DFT results

Crystal, System, Theory, Remark, Result
H₂SO₄-facilitated splitting of the Si–N linkage of Si(OH)₃-NHSiH₃ (a molecular model of silicon nitride) by water in aqueous media, "microsolvated by 3 additional H2O, c(preassociated etchant) = 1 mol/L, competing associative path, not the lowest path found", LC-ωPBE-D3(BJ)/SMD//B3LYP-D4, this method missed its lab check; ωB97M-V's Si-N barriers are far below those from measured etch rates, "ΔG‡(25 °C, largest rise from reactants or any earlier minimum) 33.0 kJ mol⁻¹"
"aqueous reaction in which water, with the aid of HF, breaks the Si-F bond on post-halogen-etch silicon (modeled as the cluster Si(SiH₃)₃-F)", "3 extra explicit H2O, [etchant] = 1 M, direct, adduct-free alternative to the lowest pathway found", DLPNO-CCSD(T)/CBS//B3LYP-D4 plus ωB97M-V/SMD solvation, this method missed its lab check, "ΔG‡(25 °C, largest rise from reactants or any earlier minimum) 98.2 kJ mol⁻¹"
Si–Si bond rupture in aqueous medium with HF as the etching species (silicon represented by the cluster Si(OH)₃–SiH₃), "3 additional explicit water molecules, 1 M etchant, associative mechanism", r2SCAN-D4/SMD//B3LYP-D4, this method missed its lab check, "ΔG‡(25 °C, largest rise from reactants or any earlier minimum) 67.6 kJ mol⁻¹; log10(k_Eyring/s⁻¹) per bond at 25 °C with 1 mol/L etchant 0.9"
"aqueous InCl₂(H₂O)-PH₂ + HCl reaction (In–P cleavage, InP cluster model)", "3 additional explicit water molecules, 1 M preassociated etchant, incoming ligand binds to the metal first", r2SCAN-D4/SMD//B3LYP-D4, "this method missed its lab check; the metal has fewer neighbors than in many solids, so may react far more easily than its film; the metal may hold too few waters; ωB97M-V's barriers on metals are below measured ones", "ΔG‡(25 °C, largest rise from reactants or any earlier minimum) 40.5 kJ mol⁻¹; per-bond log10 TST rate (rate in s⁻¹) for 1 M preassociated etchant at T = 25 °C 5.7"
the aqueous cleavage of the Si-O bond of Si(OSiH3)3-OH (a cluster model of SiO2) by HF, "3 further explicit waters, etchant at 1 mol/L, associative path", LC-ωPBE-D3(BJ)/SMD//B3LYP-D4, this method missed its lab check, "ΔG‡(25 °C, largest rise from reactants or any earlier minimum) 62.8 kJ mol⁻¹; log10(k_Eyring/s⁻¹) per bond at 25 °C with 1 mol/L etchant 1.8"
the aqueous cleavage of the Si-Si bond of SiH(SiH3)F-SiH3 (a cluster model of silicon) by water, "3 further explicit waters, in pure water, an alternative to the lowest path found, associative path", ωB97M-V/C-PCM//B3LYP-D4, this method missed its lab check, "ΔG‡(25 °C, largest rise from reactants or any earlier minimum) 111.0 kJ mol⁻¹"
the aqueous cleavage of the Ge-Si bond of GeHF2-SiH3 (a cluster model of SiGe) by HF, "3 further explicit waters, etchant at 1 mol/L, direct path with no adduct", r2SCAN-D4/SMD//B3LYP-D4, this method missed its lab check; ωB97M-V's barriers for Ge and SiGe are far above those from measured etch rates, "ΔG‡(25 °C, largest rise from reactants or any earlier minimum) 160.0 kJ mol⁻¹; log10(k_Eyring/s⁻¹) per bond at 25 °C with 1 mol/L etchant -15.2"
cleavage of the Si–O bond by aqueous H₂F₃⁻ in the Si(OH)₃-OSiH₃ cluster model of SiO₂, "3 additional explicit water molecules, 1 M etchant, associative mechanism", PBE0-D3(BJ)/SMD//B3LYP-D4, this method missed its lab check, "ΔG‡(25 °C, largest rise from reactants or any earlier minimum) 54.1 kJ mol⁻¹; log10(k_Eyring/s⁻¹) per bond at 25 °C with 1 mol/L etchant 3.3"
aqueous cleavage of the Si-Cl bond of Si(OSiH3)(OH)2-Cl (a cluster model of SiO2 with leftover Cl) by water, "pure water, 3 explicit water molecules added, associative alternative to the lowest pathway identified", r2SCAN-D4/SMD//B3LYP-D4, this method missed its lab check, "ΔG‡(25 °C, largest rise from reactants or any earlier minimum) 39.3 kJ mol⁻¹"
the aqueous oxidation of the Si-Si bond of Si(SiH3)2(OH)-SiH3 (a cluster model of silicon) by HOCl, "3 further explicit waters, etchant at 1 mol/L, one-step oxidation", ωB97M-V/SMD//B3LYP-D4, this method missed its lab check, "ΔG‡(25 °C, largest rise from reactants or any earlier minimum) 76.1 kJ mol⁻¹; log10(k_Eyring/s⁻¹) per bond at 25 °C with 1 mol/L etchant -0.5; log_10 of the second-order transition-state theory rate constant per bond in M⁻¹ s⁻¹ (25 °C, dilute limit) -0.5"
Si-O acid hydrolysis step in wet etching of Ga silicate with aqueous H₃O⁺ (cluster model Si(OH)₃-OGa(OH)₂(H₂O)), "3 additional explicit water molecules, 1 M etchant, associative mechanism", PBE0-D3(BJ)/SMD//B3LYP-D4, "this method missed its lab check; the metal has fewer neighbors than in many solids, so may react far more easily than its film; the metal may hold too few waters; forms with a further bridge, which can be much lower, were left out", "ΔG‡(25 °C, largest rise from reactants or any earlier minimum) 62.0 kJ mol⁻¹; log10(k_Eyring/s⁻¹) per bond at 25 °C with 1 mol/L etchant 1.9"
the aqueous cleavage of the Ge-Ge bond of GeH2(GeH3)-GeH3 (a cluster model of germanium) by HF with HCl, "3 further explicit waters, etchant at 1 mol/L, its parts already together, an alternative to the lowest path found, dissociative path", LC-ωPBE-D3(BJ)/SMD//B3LYP-D4, "this method missed its lab check; rough, as a constrained structure stands in for a saddle; ωB97M-V's barriers for Ge and SiGe are far above those from measured etch rates", "ΔG‡(25 °C, largest rise from reactants or any earlier minimum) 179.9 kJ mol⁻¹"
aqueous oxidation of the Si-Si bond of SiH2(OH)-Si(SiH3)2GeH3 (a cluster model of SiGe) by peracetic acid, "with 3 extra water molecules treated explicitly, 1 mol L⁻¹ etchant, oxidation via a multistep mechanism", ωB97M-V/C-PCM//B3LYP-D4, this method missed its lab check, "ΔG‡(25 °C, largest rise from reactants or any earlier minimum) 100.5 kJ mol⁻¹; log10(k_Eyring/s⁻¹) per bond at 25 °C with 1 mol/L etchant -4.8"
aqueous cleavage of the Si-Si bond of Si(SiH3)(PH2)(OH)-SiH3 (a cluster model of silicon with phosphorus) by water, "in neat water with 3 additional explicit waters, associative route", ωB97M-V/SMD//B3LYP-D4, this method missed its lab check, "ΔG‡(25 °C, largest rise from reactants or any earlier minimum) 108.9 kJ mol⁻¹; log10 k (Eyring, per bond, k in s⁻¹, 25 °C, pure water) -6.3"
hydrolytic Si–N scission by liquid H2O in a Si(NH₂)(OH)₂-NH₂ cluster representing silicon nitride, "pure water, 3 explicit water molecules added, associative alternative to the lowest pathway identified", LC-ωPBE-D3(BJ)/SMD//B3LYP-D4, this method missed its lab check; ωB97M-V's Si-N barriers are far below those from measured etch rates, "ΔG‡(25 °C, largest rise from reactants or any earlier minimum) 55.5 kJ mol⁻¹"
Si–Cl bond cleavage in SiCl₂(OH)-Cl by OH⁻ in aqueous solution, "3 additional explicit water molecules, 1 M etchant, associative mechanism", ωB97M-V/C-PCM//B3LYP-D4, this method missed its lab check, "ΔG‡(25 °C, largest rise from reactants or any earlier minimum) 56.8 kJ mol⁻¹; log10(k_Eyring/s⁻¹) per bond at 25 °C with 1 mol/L etchant 2.8"